RPBE//r2SCAN+rVV10 predicts that the etch reaction MgCl2(s) + 2 Hdmae(g) → Mg(dmae)2(g) + 2 HCl(g) (dmae = 2-dimethylaminoethoxide) of MgCl2 (bulk) (R-3m) (remark: only r2SCAN+rVV10 has a lab check's verdict) has an overall reaction energy per removed atom of 2.24 eV.

r2SCAN+rVV10 predicts that the etch reaction ZrO2(s) + 4 CH3SH(g) → Zr(SCH3)4(g) + 2 H2O(g) of ZrO2 (bulk) (P21/c) has an overall reaction energy per removed atom of 3.42 eV.

ωB97M-V//r2SCAN+rVV10 gives the etch reaction 1/2 Al2O3(s) + 3 HCl(g) + 2 CH3CN(g) → AlCl3(CH3CN)2(g) + 1.5 H2O(g) of bulk Al2O3 (R-3c) (remark: only r2SCAN+rVV10 has a lab check's verdict) an overall reaction energy per removed atom of -0.02 eV.

r2SCAN+rVV10 predicts that the reaction Ga* + 3 HCl(g) + CH3CN(g) → Ga vacancy holding 3 H + GaCl3(CH3CN)(g) at a top Ga atom (originally bonded to 3 O) on clean β-Ga2O3(010) (1.37 nm² slab cell) (remark: not checked against measurements; the surface is metastable, as it has a lower form) has an overall reaction energy per removed atom of -4.91 eV.

r2SCAN+rVV10 predicts that the etch reaction YF3(s) + 3 HI(g) → YI3(g) + 3 HF(g) of YF3 (bulk) (Pnma) has an overall reaction energy per removed atom of 5.07 eV.

RPBE//r2SCAN+rVV10 gives the reaction Mn* + 2 Cl* + 2 N2H4(g) → Mn vacancy + MnCl2(N2H4)2(g) at a top Mn atom (originally bonded to 5 Cl) on MnCl2 (10-14) (1.58 nm² slab cell) (remark: not checked against measurements) an overall reaction energy per removed atom of -0.41 eV.

RPBE//r2SCAN+rVV10 gives the etch reaction HfF4(s) + 2 CH3CN(g) → HfF4(CH3CN)2(g) of bulk HfF4 (C2/c) (remark: only r2SCAN+rVV10 has a lab check's verdict) an overall reaction energy per removed atom of -0.19 eV.

ωB97M-V//r2SCAN+rVV10 gives the etch reaction SnF4(s) + HBr(g) → SnF3Br(g) + HF(g) of bulk SnF4 (I4/mmm) (remark: only r2SCAN+rVV10 has a lab check's verdict) an overall reaction energy per removed atom of 1.33 eV.